According to PET-OMat-S (machine-learned potential), BaAg2Ga3 [P6/mmm] has a lowest optical phonon at the zone centre (negative if imaginary) of 50.22 cm⁻¹.
At the DFT (r2SCAN) level, NaAgAl2S2Te2 [C2, no. 5] shows a lowest optical phonon at the zone centre (negative if imaginary) of 31.72 cm⁻¹, a mean electronic relative permittivity of 5.516 and a long-wavelength refractive index (mean over directions) of 2.349.
According to DFT-PBEsol, Al5P3BiSb [R3m, no. 160] has a lowest optical phonon at the zone centre (negative if imaginary) of 30.58 cm⁻¹.
At the hybrid DFT (HSE06) level, K2ZnSe2 [Ibam, no. 72] shows a lowest optical phonon at the zone centre (negative if imaginary) of 63.80 cm⁻¹.
At the DFT-PBEsol level, CaMg5P4 [P-3m1, no. 164] shows a lowest optical phonon at the zone centre (negative if imaginary) of 90.80 cm⁻¹, a mean electronic relative permittivity of 8.716, a long-wavelength refractive index (mean over directions) of 2.952 and a birefringence (extraordinary less ordinary index) of 0.115.
At the r2SCAN+D3(BJ) level, HfSnSe2Te2 [P-3m1, no. 164] (-3.6% uniaxial strain along [0001]) shows a lowest optical phonon at the zone centre (negative if imaginary) of 26.95 cm⁻¹.
According to DFT (LDA), Sr2HfS4 [I4/mmm, no. 139] has a lowest optical phonon at the zone centre (negative if imaginary) of -79.56 cm⁻¹.
According to DFT (r2SCAN), Zr8AgAuIn2 [C2/m, no. 12] has a lowest optical phonon at the zone centre (negative if imaginary) of 64.80 cm⁻¹.
At the DFT-PBEsol level, V6CuPd [Pm-3, no. 200] shows a lowest optical phonon at the zone centre (negative if imaginary) of 131.6 cm⁻¹.
At the DFT-PBEsol level, MgTe [R3m, no. 160] shows a lowest optical phonon at the zone centre (negative if imaginary) of 33.17 cm⁻¹, a mean lattice thermal conductivity at 300 K of 7.744 W/(m K), a lattice thermal conductivity across the c axis at 300 K of 7.765 W/(m K), a lattice thermal conductivity along the c axis at 300 K of 7.703 W/(m K) and a mean lattice thermal conductivity at 300 K with a single isotope of each element of 7.949 W/(m K).
At the hybrid DFT (HSE06) level, Zr4GaGeC2 [P-6m2] shows a lowest optical phonon at the zone centre (negative if imaginary) of 73.53 cm⁻¹.
According to hybrid DFT (HSE06), InB3As2Sb2 [P-4m2, no. 115] (on the lattice of InB3P2Sb2) has a lowest optical phonon at the zone centre (negative if imaginary) of 53.89 cm⁻¹.
According to PET-MAD-S 1.6 (machine-learned potential), K2Ga2S2TeSe [Pm] has a lowest optical phonon at the zone centre (negative if imaginary) of 17.87 cm⁻¹.
According to DFT-PBEsol, Al4P3As [P-4m2] (-1% biaxial strain in the (001) plane) has a lowest optical phonon at the zone centre (negative if imaginary) of 90.90 cm⁻¹.
According to HSEsol, CuPtAl2 [Cmmm, no. 65] has a lowest optical phonon at the zone centre (negative if imaginary) of 99.13 cm⁻¹.
At the DFT-PBEsol level, KSr2AsO [P4/mmm, no. 123] shows a lowest optical phonon at the zone centre (negative if imaginary) of 25.81 cm⁻¹.
At the r2SCAN+D3(BJ)-ATM level, MgAgCl3 [R-3, no. 148] (+1.5% biaxial strain in the (0001) plane) shows a lowest optical phonon at the zone centre (negative if imaginary) of 34.78 cm⁻¹, a mean electronic relative permittivity of 3.278, a long-wavelength refractive index (mean over directions) of 1.811 and a birefringence (extraordinary less ordinary index) of -0.026.
According to rVV10, MoV2S6 [R-3, no. 148] (+1.6% uniaxial strain along [11-20]) has a lowest optical phonon at the zone centre (negative if imaginary) of -56.59 cm⁻¹.
According to DFT-PBEsol, Cs2LiIrBr6 [P-3m1, no. 164] has a lowest optical phonon at the zone centre (negative if imaginary) of 39.17 cm⁻¹, a mean electronic relative permittivity of 3.707, a long-wavelength refractive index (mean over directions) of 1.925 and a birefringence (extraordinary less ordinary index) of -0.011.
At the rVV10 level, rock-salt PbSe [Fm-3m, no. 225] (-0.5% biaxial strain in the (110) plane) shows a lowest optical phonon at the zone centre (negative if imaginary) of 40.07 cm⁻¹.
At the rVV10 level, ZrIr2SSe5 [Cm, no. 8] (at 1.5 GPa) shows a lowest optical phonon at the zone centre (negative if imaginary) of 64.13 cm⁻¹.
At the DFT-PBEsol level, GaAl2N3 [I-4m2, no. 119] (-1% biaxial strain in the (001) plane) shows a lowest optical phonon at the zone centre (negative if imaginary) of 208.0 cm⁻¹, a mean lattice thermal conductivity at 300 K of 127.0 W/(m K), a lattice thermal conductivity across the c axis at 300 K of 151.7 W/(m K) and a mean lattice thermal conductivity at 300 K with a single isotope of each element of 133.2 W/(m K).
At the DFT (r2SCAN) level, Y4PAsBi2 [P2/m, no. 10] shows a lowest optical phonon at the zone centre (negative if imaginary) of 67.09 cm⁻¹.
As measured, unstrained La2O3 (P-3m1) has an electronic permittivity of 4 (from refractive index squared) and a refractive index of 2.03 (at 589 nm). At the DFT (r2SCAN) level, hexagonal La2O3 [P-3m1] (+1.5% uniaxial strain along [1-100], other dimensions held) shows a lowest optical phonon at the zone centre (negative if imaginary) of 99.95 cm⁻¹, a mean electronic relative permittivity of 4.442 and a long-wavelength refractive index (mean over directions) of 2.108.
According to DFT-PBEsol, BaCrF6 [R-3m, no. 166] (+1% biaxial strain in the (0001) plane) has a lowest optical phonon at the zone centre (negative if imaginary) of 31.48 cm⁻¹.
At the DFT-PBEsol level, CdMg3S3Se [Pmm2, no. 25] shows a lowest optical phonon at the zone centre (negative if imaginary) of 54.10 cm⁻¹, a mean electronic relative permittivity of 4.728 and a long-wavelength refractive index (mean over directions) of 2.174.
According to DFT-PBEsol, Sc4Ir2Cu [R-3m, no. 166] has a lowest optical phonon at the zone centre (negative if imaginary) of 79.23 cm⁻¹, a resistivity from phonons at 300 K (in the basal plane) of 20.40 μΩ cm, a resistivity from phonons at 300 K (along c) of 23.23 μΩ cm, an electron-phonon coupling constant λ of 0.318 and an electrons' mean free path at 300 K of 6.278 nm.
At the DFT-PBEsol level, Na2SbO3F [I4mm] shows a lowest optical phonon at the zone centre (negative if imaginary) of 54.75 cm⁻¹, a mean electronic relative permittivity of 3.118, a long-wavelength refractive index (mean over directions) of 1.766 and a birefringence (extraordinary less ordinary index) of -0.162.
According to hybrid DFT (HSE06), In2Ga2PAs3 [P3m1, no. 156] (at 6 GPa) has a lowest optical phonon at the zone centre (negative if imaginary) of 37.47 cm⁻¹.
According to PET-MAD-S 1.6 (machine-learned potential), TaNb3C2P2 [P3m1, no. 156] has a lowest optical phonon at the zone centre (negative if imaginary) of 100.8 cm⁻¹.
At the DFT-PBEsol level, NbWAsP [Imm2, no. 44] shows a lowest optical phonon at the zone centre (negative if imaginary) of 153.9 cm⁻¹, an electron-phonon coupling constant λ of 0.308 and an electrons' mean free path at 300 K of 8.265 nm.
At the DFT-PBEsol level, V2MoO8 [Cmm2, no. 35] (-1% uniaxial strain along [001]) shows a lowest optical phonon at the zone centre (negative if imaginary) of -125.9 cm⁻¹.